{"compound": "orthorhombic In5Pd3Ca2", "space_group": "Cmc21", "method": "r²SCAN", "states at the Fermi level per eV per atom of its element (Ca 3d)": 0.37, "states at the Fermi level per eV per atom of its element (Pd 4d)": 0.21, "states at the Fermi level per eV per atom of its element (In 5s)": 0.074, "states at the Fermi level per eV per atom of its element (In 5p)": 0.51}
{"compound": "tetragonal ordered TiNiRhGa0.5Al0.5", "space_group": "P-4m2", "method": "r²SCAN", "states at the Fermi level per eV per atom of its element (Ti 3d)": 0.39, "states at the Fermi level per eV per atom of its element (Ni 3d)": 0.30, "states at the Fermi level per eV per atom of its element (Rh 4d)": 0.18, "states at the Fermi level per eV per atom of its element (Ga 4s)": 0.004, "states at the Fermi level per eV per atom of its element (Ga 4p)": 0.16, "states at the Fermi level per eV per atom of its element (Al 3p)": 0.17}
{"compound": "orthorhombic Ag9Cu", "space_group": "Pmmm", "method": "r²SCAN", "states at the Fermi level per eV per atom of its element (Cu 3d)": 0.085, "states at the Fermi level per eV per atom of its element (Ag 4d)": 0.040}
{"compound": "A15 Mo3Ge", "space_group": "Pm-3n", "method": "r²SCAN", "states at the Fermi level per eV per atom of its element (Mo 4d)": 0.55, "states at the Fermi level per eV per atom of its element (Ge 4s)": 0.008, "states at the Fermi level per eV per atom of its element (Ge 4p)": 0.10}
{"compound": "orthorhombic Ni5HfP4", "space_group": "Immm", "method": "r²SCAN", "states at the Fermi level per eV per atom of its element (Hf 5d)": 0.46, "states at the Fermi level per eV per atom of its element (Ni 3d)": 0.55, "states at the Fermi level per eV per atom of its element (P 3p)": 0.32}
{"compound": "CrMnFeGe", "space_group": "F-43m", "method": "r²SCAN", "states at the Fermi level per eV per atom of its element (Cr 3d)": 0.52, "states at the Fermi level per eV per atom of its element (Mn 3d)": 0.30, "states at the Fermi level per eV per atom of its element (Fe 3d)": 1.31, "states at the Fermi level per eV per atom of its element (Ge 4s)": 0.017, "states at the Fermi level per eV per atom of its element (Ge 4p)": 0.14}
{"compound": "monoclinic SnGa2Pd", "space_group": "P21/m", "method": "r²SCAN", "states at the Fermi level per eV per atom of its element (Pd 4d)": 0.18, "states at the Fermi level per eV per atom of its element (Ga 4s)": 0.098, "states at the Fermi level per eV per atom of its element (Ga 4p)": 0.26, "states at the Fermi level per eV per atom of its element (Sn 5s)": 0.10, "states at the Fermi level per eV per atom of its element (Sn 5p)": 0.34}
{"compound": "orthorhombic Sn2Ga2Au7Ca", "space_group": "Cmmm", "method": "r²SCAN", "states at the Fermi level per eV per atom of its element (Ca 3d)": 0.27, "states at the Fermi level per eV per atom of its element (Au 5d)": 0.065, "states at the Fermi level per eV per atom of its element (Ga 4s)": 0.088, "states at the Fermi level per eV per atom of its element (Ga 4p)": 0.27, "states at the Fermi level per eV per atom of its element (Sn 5s)": 0.10, "states at the Fermi level per eV per atom of its element (Sn 5p)": 0.36}
{"compound": "monoclinic CuCoLa2", "space_group": "P21/m", "method": "r²SCAN", "states at the Fermi level per eV per atom of its element (La 5d)": 0.72, "states at the Fermi level per eV per atom of its element (La 4f)": 0.079, "states at the Fermi level per eV per atom of its element (Co 3d)": 0.51, "states at the Fermi level per eV per atom of its element (Cu 3d)": 0.062}
{"compound": "CaTi4Se8", "space_group": "R-3m", "method": "r²SCAN", "states at the Fermi level per eV per atom of its element (Ca 3d)": 0.060, "states at the Fermi level per eV per atom of its element (Ti 3d)": 1.42, "states at the Fermi level per eV per atom of its element (Se 4p)": 0.098}
{"compound": "tetragonal Ag3La2Sr", "space_group": "P4/mmm", "method": "r²SCAN", "states at the Fermi level per eV per atom of its element (Sr 4d)": 0.62, "states at the Fermi level per eV per atom of its element (La 5d)": 1.21, "states at the Fermi level per eV per atom of its element (La 4f)": 0.13, "states at the Fermi level per eV per atom of its element (Ag 4d)": 0.066}
{"compound": "hexagonal ZrMg6Sc2", "space_group": "P6/mmm", "method": "r²SCAN", "states at the Fermi level per eV per atom of its element (Sc 3d)": 1.53, "states at the Fermi level per eV per atom of its element (Zr 4d)": 1.77}
{"compound": "cubic Au4LaCa3", "space_group": "Im-3m", "method": "r²SCAN", "states at the Fermi level per eV per atom of its element (Ca 3d)": 0.53, "states at the Fermi level per eV per atom of its element (La 5d)": 1.17, "states at the Fermi level per eV per atom of its element (La 4f)": 0.18, "states at the Fermi level per eV per atom of its element (Au 5d)": 0.063}
{"compound": "Y5Sn2Si2", "space_group": "Cmce", "method": "r²SCAN", "states at the Fermi level per eV per atom of its element (Y 4d)": 0.43, "states at the Fermi level per eV per atom of its element (Sn 5s)": 0.010, "states at the Fermi level per eV per atom of its element (Sn 5p)": 0.33, "states at the Fermi level per eV per atom of its element (Si 3p)": 0.18}
{"compound": "orthorhombic PdCuO2", "space_group": "Pmmm", "method": "r2SCAN+U", "states at the Fermi level per eV per atom of its element (Cu 3d)": 0.022, "states at the Fermi level per eV per atom of its element (Pd 4d)": 0.33, "states at the Fermi level per eV per atom of its element (O 2p)": 0.063}
{"compound": "tetragonal GaRuMg2Ba", "space_group": "P4/mmm", "method": "r²SCAN", "states at the Fermi level per eV per atom of its element (Ba 5d)": 0.56, "states at the Fermi level per eV per atom of its element (Ru 4d)": 0.37, "states at the Fermi level per eV per atom of its element (Ga 4s)": 0.014, "states at the Fermi level per eV per atom of its element (Ga 4p)": 0.66}
{"compound": "triclinic ZrTl2RbI8", "space_group": "P-1", "method": "r2SCAN+rVV10", "states at the Fermi level per eV per atom of its element (Tl 6s)": 0.001, "states at the Fermi level per eV per atom of its element (Tl 6p)": 0.004, "states at the Fermi level per eV per atom of its element (Zr 4d)": 0.002, "states at the Fermi level per eV per atom of its element (I 5p)": 0.057}
{"compound": "Ho5Ge3C", "space_group": "P63/mcm", "method": "r²SCAN", "states at the Fermi level per eV per atom of its element (Ho 5d)": 0.68, "states at the Fermi level per eV per atom of its element (Ge 4s)": 0.007, "states at the Fermi level per eV per atom of its element (Ge 4p)": 0.66, "states at the Fermi level per eV per atom of its element (C 2p)": 0.76}
{"compound": "hexagonal ZnPd3Mg5", "space_group": "P63/mcm", "method": "r²SCAN", "states at the Fermi level per eV per atom of its element (Pd 4d)": 0.15, "states at the Fermi level per eV per atom of its element (Zn 3d)": 0.006}
{"compound": "VIrPd2", "space_group": "Amm2", "method": "r²SCAN", "states at the Fermi level per eV per atom of its element (V 3d)": 0.86, "states at the Fermi level per eV per atom of its element (Ir 5d)": 0.74, "states at the Fermi level per eV per atom of its element (Pd 4d)": 0.53}
{"compound": "Au3Sn3Sb", "space_group": "P21/m", "method": "r²SCAN", "states at the Fermi level per eV per atom of its element (Au 5d)": 0.091, "states at the Fermi level per eV per atom of its element (Sn 5s)": 0.067, "states at the Fermi level per eV per atom of its element (Sn 5p)": 0.42, "states at the Fermi level per eV per atom of its element (Sb 5s)": 0.042, "states at the Fermi level per eV per atom of its element (Sb 5p)": 0.59}
{"compound": "monoclinic Au2PtBa6O", "space_group": "P21/c", "method": "r²SCAN", "states at the Fermi level per eV per atom of its element (Ba 5d)": 0.63, "states at the Fermi level per eV per atom of its element (Pt 5d)": 0.068, "states at the Fermi level per eV per atom of its element (Au 5d)": 0.034, "states at the Fermi level per eV per atom of its element (O 2p)": 0.060}
{"compound": "monoclinic TaZr2Te6", "space_group": "C2/m", "method": "r2SCAN+rVV10", "states at the Fermi level per eV per atom of its element (Zr 4d)": 0.61, "states at the Fermi level per eV per atom of its element (Ta 5d)": 1.08, "states at the Fermi level per eV per atom of its element (Te 5s)": 0.008, "states at the Fermi level per eV per atom of its element (Te 5p)": 0.18}
{"compound": "YbNiGa4", "space_group": "Cmcm", "method": "r²SCAN", "states at the Fermi level per eV per atom of its element (Yb 5d)": 0.25, "states at the Fermi level per eV per atom of its element (Yb 4f)": 0.72, "states at the Fermi level per eV per atom of its element (Ni 3d)": 0.27, "states at the Fermi level per eV per atom of its element (Ga 4s)": 0.048, "states at the Fermi level per eV per atom of its element (Ga 4p)": 0.18}